Calculated properties

When bis(acetylacetonato)dioxomolybdenum adsorbed on bare Pt(111) (1.67 nm² cell) is calculated with r2SCAN+rVV10, the shortest carbon–platinum distance, from the molecule to the surface is 2.10 Å, the shortest oxygen–platinum distance, from the molecule to the surface is 2.09 Å, the maximum C-O bond strain in the molecule on adsorption is 10 % and the total Bader charge of the adsorbed molecule is -0.30 e.